Computed values

| compound | symmetry | functional | result |
|---|---|---|---|
| ZrV2Te6 | C2/m, monoclinic | r2SCAN+rVV10 | normalized first moment of the occupied Te 5p projected density of states about E_F -2.57 eV |
| K2Fe2CrSe4 | C2/m, monoclinic | r²SCAN | magnetic moment per atom 0.00 μ_B/atom |
| Rb2PoTe3O12 | R-3m, rhombohedral | r²SCAN | volume 15.8 A^3/atom |
| Cu2PtGa | P4/mmm, tetragonal | r²SCAN | formation energy per atom -0.34 eV/atom |